Calculated properties

We ran DFT (r2SCAN) on the Va$_{Au}^{×}$ defect in Ag1 Au1 Ba2 Sb2 in P$\bar{6}$m2 (24-atom cell, chemical potentials of the pure elements) and found that its formation energy is 1.0 eV.
When a neutral Mo-on-Se antisite (site 4 of 4) in Mo4SSe4Te3 in Cm (24-atom cell, from the pure elements) is calculated with DFT (LDA) (remark: doubtful: it includes the strain energy of another functional's geometry), the formation energy is 5.5 eV.
When the Se$_{i}^{×}$ defect in Cd3 S4 Se2 Zn3 in P1 (36-atom cell, chemical potentials of the pure elements) is calculated with PET-OMat-S (machine-learned potential), the formation energy is 1.7 eV.
When the Si$_{i}^{×}$ defect in As1 Si2 Zr5 in Fmmm (32-atom cell, chemical potentials of the pure elements) is calculated with DFT (LDA) (remark: doubtful: it includes the strain energy of another functional's geometry), the formation energy is 1.4 eV.
When the Va$_{Ti}^{×}$ defect in C1 Hf2 N2 Ti1 in P$\bar{3}$m1 (24-atom cell, chemical potentials of the pure elements) is calculated with optB88-vdW (remark: doubtful: it includes the strain energy of another functional's geometry), the formation energy is 3.6 eV.
We ran DFT (r2SCAN) on the Va$_{Ga}^{×}$ defect in As1 Ba2 Ga1 O1 in P$\bar{1}$ (30-atom cell, chemical potentials of the pure elements) and found that its formation energy is 1.3 eV.
When the Va$_{In}^{×}$ defect (site 3 of 3) in Co1 In6 in P4/mmm (28-site supercell, μ_In at the In-rich limit) is calculated with PET-OMat-S (machine-learned potential), the formation energy is 0.3 eV.
When the Ta$_{i}^{×}$ defect in N8 Ta1 Y3 Zr3 in R$\bar{3}$m (60-atom cell, chemical potentials of the pure elements) is calculated with r²SCAN+SOC (remark: doubtful), the formation energy is 0.3 eV.
When the Va$_{O}^{×}$ defect (site 8 of 8) in Cs1 H5 O8 P2 in P$\bar{1}$ (32-atom cell, chemical potentials of the pure elements) is calculated with SevenNet-0 (machine-learned potential), the formation energy is 3.4 eV.
When the Va$_{Ta}^{×}$ defect in Ir5 Ta1 in Cmmm (36-site supercell, μ_Ta at the Ta-rich limit) is calculated with DFT (r2SCAN), the formation energy is 4.9 eV.
We ran PET-OMat-S (machine-learned potential) on a neutral Pd vacancy (site 1 of 3) in RuPd5GeSi2 in Amm2 (36-atom cell, from the pure elements) and found that its formation energy is 1.3 eV.
We ran DFT (r2SCAN) on the Va$_{C}^{×}$ defect (site 3 of 3) in ordered Zr$_{0.25}$Ti$_{1.75}$C in Pm (36-atom cell, chemical potentials of the pure elements) and found that its formation energy is 3.2 eV.